DFT results

When Cu2Mg (Fd-3m) is measured, the Debye temperature is 336 K (C15, from elastic constants). Calculations on cubic Laves phase Cu2Mg with r2SCAN+D4 yield a longitudinal elastic wave velocity of 5.21 km s⁻¹, a vT of 2.65 km s⁻¹ and a Debye temperature of 367 K.